We ran r²SCAN+rVV10 on CuF<sub>4</sub> (space group Fdd2) and found that its formation enthalpy is -1.2 eV per atom. We ran DFT (r2SCAN) on Mn<sub>2</sub>(SO<sub>4</sub>)<sub>3</sub> (space group R-3) and found that its formation enthalpy is -1.6 eV per atom. In experiments on Mn2(SO4)3 (phase not stated), the formation enthalpy is -635 kcal/mol (298 K). We ran DFT (r2SCAN) on GePO2F5 (space group I212121) and found that its formation enthalpy is -2.5 eV per atom. We ran DFT (r2SCAN) on Ca<sub>4</sub>Ni<sub>2</sub>CuC<sub>5</sub> (space group C2/m) and found that its formation enthalpy is -0.2 eV per atom. We ran DFT-PBE on V<sub>7</sub>Ga (space group Im-3m) and found that its formation enthalpy is -0.1 eV per atom. When U<sub>2</sub>Mn<sub>3</sub>Si (space group P6<sub>3</sub>/mmc) (spin-restricted) is calculated with DFT (r2SCAN), the formation enthalpy is 0.0 eV per atom. We ran hybrid DFT (HSE06) on CoU2O6 (space group P321) and found that its formation enthalpy is -3.1 eV per atom. We ran DFT (r2SCAN) on LiThSi (space group I4/mmm) (spin-restricted) and found that its formation enthalpy is -0.4 eV per atom.